According to ωB97M-V/SMD//B3LYP-D4 with 12 explicit outer waters plus a DLPNO-CCSD(T) correction found without them, the aqueous equilibrium C6H5N3 ⇌ C6H4N3⁻ + H⁺ (ligand, in any protonation state: benzotriazole) (remark: the method's mean absolute error on like measurements is 1.0 log units) has an acid dissociation exponent at 25 °C of 7.6. At the HSE06 hybrid DFT level, the Mn interstitial in rutile O2Ti (with the pure elements as reservoirs) (remark: a lower state may be missing; a hybrid suits this metal reservoir poorly; not checked against measurements) shows an E_form (EF at midgap) of -3.76 eV, an equilibrium charge state for a mid-gap Fermi level of 4 e, a formation energy E_f of the defect with charge +4 for a Fermi level at the top of the valence band of -10.57 eV, a formation energy E_f of the defect with charge +3 for a Fermi level at the top of the valence band of -8.52 eV, a formation energy E_f of the defect with charge +2 for a Fermi level at the top of the valence band of -5.49 eV and a formation energy E_f of the defect with charge +1 for a Fermi level at the top of the valence band of -2.25 eV.